[r²SCAN] wurtzite indium nitride in P6_3mc, substitutional yttrium on the indium site (Y_In), neutral: on-site force constant of Y (softest direction) = 14.5 eV/Å², on-site force constant of Y (intermediate direction) = 16.8 eV/Å², on-site force constant of Y (stiffest direction) = 16.8 eV/Å²